Calculated properties

1. Sr4V4O11 (Pm): r²SCAN+U formation energy -2.9 eV per atom
2. Al9PbBi2Sb7Te (R3m, rhombohedral), temperature: 300: Boltzmann equation in r²SCAN mean lattice thermal conductivity at 300 K by the Boltzmann equation in r2SCAN 6.01 W/(m K), lattice thermal conductivity in r2SCAN at 300 K in the worst direction 1.29 W/(m K), ratio of the lattice thermal conductivity in r2SCAN at 300 K in the best direction to that in the worst 6.5, mean width of the phonons, as a share of their frequency, in r2SCAN at 300 K 0.7 %, share of the lattice thermal conductivity that is tunnelling between modes at 300 K by the Boltzmann equation in r2SCAN 2.50 %
3. pyrostilpnite (silver thioantimonite): r²SCAN+rVV10 shear modulus 11 GPa, Young's modulus 31 GPa
4. VMnCo4Ge2 (P4/mmm, tetragonal): DFT-r2SCAN net magnetic moment 1.0 μB per atom
5. (3 3 1)-oriented Cd3ZnSe4 surface (P-43m, cubic): DFT-r2SCAN surface energy 0.5 J/m²
6. (1 0 2)-oriented CsKAl2O4 surface (Pbca, orthorhombic): r²SCAN+rVV10 surface energy 1.2 J/m²
7. Ta5Fe6GeSb4 (R3m, rhombohedral): r²SCAN+DMFT at 600 K with a fixed double counting, paramagnetic, with an assumed rate for phonons resistivity at 600 K by DMFT 2497 μΩ cm
8. Cd4Mn8Se3S9 (P-4m2, tetragonal), temperature: 300: Boltzmann equation in r²SCAN mean width of the phonons, as a share of their frequency, in r2SCAN at 300 K 2.1 %, share of the lattice thermal conductivity that is tunnelling between modes at 300 K by the Boltzmann equation in r2SCAN 5.05 %
9. beta-NaFeO2-type lithium indium selenide: r²SCAN+rVV10, an upper bound barrier to reversing the polarisation 110.2 meV per atom
10. BeSnP2 (Pna21, orthorhombic): DFT-r2SCAN lattice thermal conductivity in its best direction at 300 K by the Boltzmann equation in r2SCAN 32.74 W/(m K)
11. scandium monogermanide (Pnma, orthorhombic): DFT-r2SCAN bulk modulus 98 GPa
12. As2O2S (Pc, monoclinic): r²SCAN+rVV10 bulk modulus 12 GPa
13. RbMo2O4 (P1): DFT-r2SCAN volume 14 Å³ per atom
14. (1 0 0)-oriented Au2Zn3 surface (Fdd2, orthorhombic): r²SCAN+rVV10 work function 4.7 eV
15. (10-11)-oriented Au5Sn surface (R32, rhombohedral): DFT-r2SCAN surface energy 0.7 J/m²
16. GaSiAsSe (P63mc): r²SCAN+rVV10 formation energy -0.4 eV per atom